Sr<sub>2</sub>P(11-20) surface (space group No. 166), slab thickness = 8.9 Å
functional: HISS
remark: doubtful: it includes the strain energy of another functional's geometry
surface energy γ: 0.60 J/m²

ScCr2AlS6 (space group R3), Ga substituting for Al, 1 in 4
functional: HSE06
calculated widest band gap in the vicinity of the Fermi level: 1.591 eV
calculated energy gap between occupied and unoccupied states: 1.591 eV
net μ<sub>spin</sub> per cell: 24 μ_B
largest atomic spin magnetic moment: 2.987 μ_B